Formula	Symmetry	Case	experiment	Method	Calculated Eg [eV]
InGa2Al2P5	Imm2	-2.4% biaxial strain in the (010) plane	-	vdW-DF-cx	1.12
Be2Na2O3	P21/c	[001]–[010] shear strain: +1.12%	-	DFT (PBE)	4.44
Zn3S2Se	P3m1	+1.2% (0001) biaxial strain	-	HSE06@PBE	2.54
Al3Hf3C5	P63/mmc	+1% (10-10) biaxial strain	-	DFT (PBE)	0.00
Zn6MgO7	C2/m	-	-	r2SCAN meta-GGA	1.72
AlGaS3	R-3	-	-	HSE06@PBE	2.56
HgGeI4	-	2D form	-	HSE06 hybrid DFT	1.69
Al2Sc	Fd-3m	keeping the DyAl2 lattice	unstrained Al2Sc (C15 (Cu2Mg type), Fd-3m): band gap = 0 eV (a metal, no gap)	DFT (PBEsol)	0.00
BN	F-43m	-	band gap = 6.2 eV (zincblende, 298 K)	r2SCAN meta-GGA	5.00
CdK2H2Br2	P4/mmm	-	-	HSE03	1.16
VNa3O4	I-42m	-	-	HSE06+D3(BJ)	5.58
VN	P63mc	at 9 GPa	VN (NaCl type, Fm-3m) at ambient pressure: band gap = 0 eV (a metal, no gap)	r2SCAN meta-GGA	0.00